[HSE06] CuCr4VS8 (F-43m): calculated least direct gap = 1.76 eV
[r²SCAN+U] ZnNi2GeO5 (Cmcm): calculated least direct gap = 2.32 eV